Simulation summary

We ran r2SCAN on HSE06 geometries on a vanadium substitutional on Zn in zinc oxide (charge state +1, S = 1, approximately C_3v symmetry) and found that its total spin population on the O atoms is 0.13 electrons, its total spin population on the V atoms is 1.83 electrons and its total spin population on the Zn atoms is 0.04 electrons.